Simulation summary

formula & space group & system & theory & remark & result \\
\hline
Ti$_{5}$Mo$_{4}$ & P$\bar{3}$m1 & - & LDA & - & DOS within ~0.2 eV of E$_{F}$ 1.195 states/eV per atom \\
delta-Al$_{3}$Ni$_{2}$ & P$\bar{3}$m1 & shear strain of +1.5% between the [1$\bar{1}$00] and [0001] directions & HSE & - & DOS within ~0.2 eV of E$_{F}$ 0.203 states/eV per atom \\
Ga$_{3}$Sn$_{5}$ & Pmmm & - & PBEsol+D3(BJ) & doubtful & DOS within ~0.2 eV of E$_{F}$ 0.448 states/eV per atom \\
Ca$_{8}$Co & Fm$\bar{3}$m & uniaxial strain ε = +0.75% along [110] & r2SCAN+rVV10 & doubtful & DOS within ~0.2 eV of E$_{F}$ 0.752 states/eV per atom \\
MgCoNi$_{2}$B & P4/mmm & - & r²SCAN & doubtful: the average over energy may be far from the value at the Fermi level itself, and can even change the other way & DOS within ~0.2 eV of E$_{F}$ 0.353 states/eV per atom \\
BaYAs & I4/mmm & - & WC & - & DOS within ~0.2 eV of E$_{F}$ 1.179 states/eV per atom \\
YSc$_{2}$S$_{3}$ & P$\bar{3}$m1 & - & LDA & - & DOS within ~0.2 eV of E$_{F}$ 0.510 states/eV per atom \\
CrMn$_{3}$ & Pm$\bar{3}$m & - & MS-PBEl & - & DOS within ~0.2 eV of E$_{F}$ 1.097 states/eV per atom; ⟨v$_{F}$⟩ 4.217 10⁵ m/s \\